When an O atom (of a hydroxyl; neighbours Zn at 2.04 Å (which has 4 O), In at 2.10 Å (4 O); H at 0.992 Å; 0.99 Å from the defect) at interstitial H (charge -1; as a hydroxyl; nearest metals Zn at 2.6 Å, Ga at 2.7 Å, In at 2.7 Å, Zn at 2.8 Å and Ga at 2.8 Å) in glassy InGaZnO$_4$ is calculated with r2SCAN ΔSCF (remark: a learned potential made the glass; metals trap two of the electrons, and in HSE06 such forms are almost never as stable as charge +1; without the cell's charged background, about 0.2 eV higher per unit of positive charge), the O 1s XPS binding energy shift vs. the mean over O atoms in the defect-free film is 0.80 eV.